First-principles data

Compound; Symmetry; System; Functional; Remark; Surface energy [J/m2]
samarium tungsten oxide (Sm3WO7); C222_1; (100)-oriented surface; r2SCAN; -; 1.28
Bi16ZrO19(SO3)7 (1-10); P1; -; r2SCAN; -; 0.34
silver cadmium indium sulfide (AgCd2InS4); Pmn2_1; (010)-oriented surface; r²SCAN+rVV10; -; 0.51
AgAl3As2Se2; P-4m2; (001) surface; r2SCAN; -; 0.34
gamma-MoC; P-6m2; (10-10) surface; r2SCAN; -; 3.09
nickel manganese oxide (Ni18MnO20); I4/mmm; (101)-oriented surface; r²SCAN+U; may be polar; 2.14
TaSb7F40 (1-11); P-1; -; r²SCAN+rVV10; -; 0.14
Cu2AlBS4 (101); I-4; -; r²SCAN+rVV10; -; 0.66
titanium indium nitride (Ti4InN); C2/m; (10-1)-oriented surface; r2SCAN; -; 1.86
La-Pt-Al compound LaPt2Al2; P4/nmm; (104)-oriented surface; PBEsol; -; 1.44
ZrSnS3; Pnma; (103) surface; r²SCAN+rVV10; -; 0.29
Mo-Be compound MoBe4; I4/mmm; (101)-oriented surface; r2SCAN; -; 2.60
Zr-Mo-Mn compound ZrMoMn; Imma; (211)-oriented surface; r2SCAN; -; 2.34
vanadium chromium carbide (V2Cr2C3); C2/m; (201)-oriented surface, NSP calculation; PBEsol; -; 2.53
Bi25GaO39; P1; (101) surface; r2SCAN; -; 0.58
praseodymium silicide (PrSi); Pnma; (101)-oriented surface; r2SCAN; -; 1.17
barium gold antimonide (BaAuSb); P6_3/mmc; (11-23)-oriented surface; r2SCAN; -; 0.62
copper scandium selenide (Cu3ScSe3); R-3; (11-26)-oriented surface; r2SCAN; -; 0.39
La-Pd-Ag compound La2Pd3Ag4; Cmcm; (001)-oriented surface; r2SCAN; -; 1.00
sodium aluminum titanium oxide (NaAlTi3O8); Cm; (010)-oriented surface; r2SCAN; -; 0.95
Ag16Sn7TaTe8S16; P1; (1-10) surface; r²SCAN+rVV10; perhaps lowered by a distortion; 0.43
tantalum beryllium boride (Ta4BeB3); Pmm2; (111)-oriented surface; r2SCAN; -; 3.43
InGaBi2; I-42d; (100) surface; r²SCAN+rVV10; -; 0.55
Tl2SnSb; P4mm; (110) surface; r2SCAN; -; 0.29